## Al2YLuO6 (P3m1)
SevenNet-l3i5 (machine-learned potential) results
remark: without LO-TO splitting
highest-frequency Γ mode without LO–TO splitting: 834 1/cm